At the PBEsol ΔSCF on r2SCAN geometries level, Al on the Ga site next to antisite Zn on the Ga sublattice in monoclinic indium gallium zinc oxide (InGaZnO<sub>4</sub>) [No. 10] (Ga and Zn ordered in rows, charge -1, atom: O with 3 Zn at 1.94 to 1.98 Å and 1 Al at 1.95 Å, 2.0 Å from the defect) (remark: such values missed their lab check) shows an oxygen 1s core-electron binding energy minus its value at the same site in the defect-free lattice of -0.60 eV and an O 1s XPS chemical shift vs. the mean of all oxygen sites in the defect-free crystal of -0.51 eV. At the HSE06 ΔSCF on r2SCAN geometries level, N in an interstitial position next to O in an interstitial position in elemental silicon-I (charge -1, atom: O with 2 Si at 1.64 to 1.65 Å, part of the defect) (remark: such values missed their lab check; one k-point can split like atoms by about 0.3 eV) shows an O 1s core-level shift with respect to the oxygen interstitial in the 0 charge state of 0.07 eV. At the r2SCAN ΔSCF on HSE06 geometries level, an O atom (bonded to 2 Si at 1.62 to 1.64 Å with an angle of 130°; 2.6 Å from the defect's centre; 0.2 Å into the Si from the interface) at interstitial H (charge 0; spin moment 1 μB; 1.9 Å into the Si from the interface) in a stack of SiO<sub>2</sub>-covered Si(001) (model #2) (remark: atoms' shifts narrowly missed their lab check; one small model of the interface; the mean of any spin-split line; includes this model's interface dipole) shows an O 1s binding energy shift relative to the average inside the defect-free amorphous SiO<sub>2</sub> of -1.41 eV. At the PBEsol ΔSCF on r2SCAN+rVV10 geometries level, an O atom (in C2H6GaO3; bonded to H and O; accepting 2 H bonds from O, donating an H bond to O) of the adsorbed product of the step O-GaMe2* + O3 → O-GaMe(CH2-OOOH)* (earlier: GaMe3 binds at O-H and loses Me as CH4) on silanol-terminated SiO<sub>2</sub> (α-cristobalite, (101) face) with 4.9 single ≡Si–OH sites per nm² (coverage 0.61 per nm²) (remark: not checked against measurements; the product may have lower forms) shows an O 1s XPS chemical shift referenced to the O-bonded O atom of gas-phase O<sub>3</sub> of -3.08 eV. According to HSE06 ΔSCF on r2SCAN geometries, an O atom (neighbours In at 2.08 Å (which has 6 O), In at 2.18 Å (6 O), In at 2.26 Å (6 O), In at 2.63 Å (5 O); 2.6 Å from the defect) at an O vacancy (charge 0; the missing O was bonded to 2 In and 1 Zn; nearest metals In at 1.7 Å, In at 1.9 Å, Zn at 2.1 Å, In at 3.4 Å and In at 3.5 Å) in amorphous 10:1:1 indium-gallium-zinc oxide (remark: not checked against measurements; a learned potential made the glass; it may ionize in a larger cell) has an O 1s BE shift vs. mean O BE of the defect-free film of -0.39 eV. At the LAK ΔSCF on r2SCAN geometries level, an O atom (neighbours Ga at 1.90 Å (which has 3 O), Ga at 1.90 Å (4 O), Zn at 2.01 Å (4 O); 2.37 Å from the defect) at an O vacancy (charge 0; the missing O was bonded to 1 Ga and 3 Zn; nearest metals Zn at 2.1 Å, Zn at 2.1 Å, Zn at 2.5 Å, Ga at 2.6 Å and Ga at 3.1 Å) in amorphous 1:3:6 indium-gallium-zinc oxide (remark: not checked against measurements; a learned potential made the glass) shows an O 1s BE shift vs. mean O BE of the defect-free film of 0.46 eV. At the PBEsol ΔSCF on r2SCAN geometries level, an O atom (bonded to 3 Hf at 2.12 to 2.42 Å and 1 Ti at 2.14 Å; 2.5 Å from the defect's centre; 2.2 Å into the amorphous HfO2 from the electrode's outer plane) at an O vacancy (4.3 Å into the amorphous HfO2 from the electrode's outer plane) in a stack of amorphous HfO<sub>2</sub> film with TiN(001) top and bottom electrodes (remark: atoms' shifts narrowly missed their lab check; one small model of the interface; the stack has a lower, rebuilt form; the shift's zero is unsure by a few tenths of an eV) shows an O 1s binding energy shift with respect to the average in defect-free amorphous HfO<sub>2</sub> at 3–5.5 Å from the metal of -0.31 eV, an initial-state contribution to the O 1s core-level shift relative to the average line 3 to 5.5 Å from the metal in defect-free amorphous HfO<sub>2</sub> of 0.01 eV and a final-state contribution to the O 1s core-level shift relative to the average line 3 to 5.5 Å from the metal in defect-free amorphous HfO<sub>2</sub> of -0.32 eV. At the r2SCAN ΔSCF on r2SCAN+rVV10 geometries level, an O atom (bonded to C, and to Hf of the surface) of intact adsorbed acetic acid on am-HfO<sub>2</sub> with a surface OH concentration of 6.7 per nm² (coverage 0.84 per nm²) (remark: not checked against measurements; one small patch, and a learned potential made the glass) shows an O 1s BE shift (reference: O attached to C in AcOH vapor) of -0.86 eV, an initial-state contribution to the O 1s core-level shift relative to O bonded to C in gas-phase AcOH of 0.78 eV and a final-state component ΔE<sub>final</sub> of the O 1s shift from O bonded to C in AcOH gas of -1.64 eV. At the HSE06 ΔSCF on r2SCAN geometries level, La on the Al site in α-aluminum(III) oxide (charge 0, atom: O with 4 Al at 1.88 to 2.09 Å and 1 La at 2.85 Å, 2.9 Å from the defect) (remark: such values missed their lab check) shows an E<sub>B</sub>(O 1s) − E<sub>B</sub>(O 1s, perfect crystal) of 0.11 eV.